Calculated properties

r2SCAN gives KNa2RhH6 (P-3m1) an electron effective mass of 0.66 m_0.
r2SCAN+U predicts that EuSi6 (Cmcm) has an average spin moment per Eu atom including induced moments of 7.17 μB.
r2SCAN predicts that FeNi2 (Cm) has a mean Bader basin volume V_Bader of Fe of 10.6 Å³ and a mean Bader basin volume V_Bader of Ni of 11.2 Å³.
r2SCAN+rVV10 predicts that AgTe4Se7 (Cm) has a total DOS at the Fermi energy calculated with SOC of 0.35 per eV per atom.
r2SCAN gives ordered Cs1.5Rb0.5ReO4 (C2/m) a magnetization M of 0.00 μB/atom.
r2SCAN predicts that NbS (P-6m2) has a rigidity modulus of 106 GPa, a Young's modulus of elasticity of 267 GPa, a Poisson coefficient of 0.26, a crystal density of 6.64 g/cc, a bulk modulus of elasticity of 188 GPa and a universal anisotropy index A^U of 0.10.
r2SCAN+U shifted to the HSE06 gap predicts that Fe2Ge3O8 (C2/m) has a theoretical absorption threshold measured from the band-gap energy of 1.42 eV, a threshold energy for direct absorption of 10 per micrometer of 5.44 eV, a direct absorption coefficient at 589 nm of 0.00 per μm and an ideal solar cell efficiency η (thickness L = 0.5 μm, direct absorption) of 1.8 %.
r2SCAN+rVV10 gives NpP2O6F2 (C2/m) a magnetization M of 0.00 μB/atom.